With r2SCAN+U, we obtain for Tl2CoTeO7 in Imma, no. 74 a magnetic moment of 0.00 μB/atom.
Calculations on NiWO4 in P2/c with DFT-r2SCAN yield a magnetic moment of 0.00 μB/atom.
Calculations on AgCuO2 in C2/m, no. 12 with r2SCAN+U+rVV10 yield a magnetic moment of 0.00 μB/atom.
Calculations on Ce2ZrN3 in P-3m1 with DFT-r2SCAN (remark: the magnetic order is undecided) yield a magnetic moment of 0.00 μB/atom.
With DFT-r2SCAN, we obtain for PbTi(PO4)2 in C2/c, no. 15 a magnetic moment of 0.00 μB/atom.
Calculations on ZrSnO4 in P2/c with DFT-r2SCAN yield a magnetic moment of 0.00 μB/atom.
Calculations on B3 BeS with HSE06+D3 yield a magnetic moment of 0.00 μB/atom.
With DFT-r2SCAN, we obtain for VW2C3 in P63/mmc, no. 194 a magnetic moment of 0.00 μB/atom.
With DFT-r2SCAN, we obtain for Li2Ta7Se12 in P-31m (remark: the magnetic order is undecided) a magnetic moment of 0.06 μB/atom.
Calculations on Hg2Ta2O7 in Fd-3m with r2SCANh yield a magnetic moment of 0.00 μB/atom.
With OFR2, we obtain for CoNi2 in P-3m1, no. 164 a magnetic moment of 1.00 μB/atom.
With r2SCAN+rVV10, we obtain for K2Ba2Te3 in P4/nmm, no. 129 a magnetic moment of 0.00 μB/atom.
With DFT-r2SCAN, we obtain for ZrGa2 in I41/amd, no. 141 a magnetic moment of 0.00 μB/atom.
Calculations on La3As2Cl2 in R-3m with r2SCAN+D4 yield a magnetic moment of 0.00 μB/atom.
With DFT-r2SCAN, we obtain for Li7Nb9O18 in P63/mmc, no. 194 a magnetic moment of 0.00 μB/atom.
With DFT-r2SCAN, we obtain for Co3GeSi2 in P6/mmm, no. 191 a magnetic moment of 0.00 μB/atom.
With r2SCAN+rVV10, we obtain for Mg5Bi2Se2 in I-42d, no. 122 a magnetic moment of 0.00 μB/atom.
With DFT-r2SCAN, we obtain for Ba3Nb2VO9 in P63mc, no. 186 a magnetic moment of 0.00 μB/atom.
With DFT-r2SCAN, we obtain for KNb2CS2 in R-3m, no. 166 a magnetic moment of 0.00 μB/atom.
With DFT-r2SCAN, we obtain for MnReO5 in P21/c, no. 14 a magnetic moment of 0.00 μB/atom.
With r2SCAN+rVV10, we obtain for CdIn2SnN4 in I-42m, no. 121 a magnetic moment of 0.00 μB/atom.
Calculations on CsZr8W44Bi8 in P4/mmm, no. 123 with r2SCAN+rVV10 yield a magnetic moment of 0.00 μB/atom.
With DFT-r2SCAN, we obtain for BaZr2TaC2N2 in R-3m, no. 166 a magnetic moment of 0.00 μB/atom.
Calculations on Cd4ZnS5 in P3m1 with r2SCAN+rVV10 yield a magnetic moment of 0.00 μB/atom.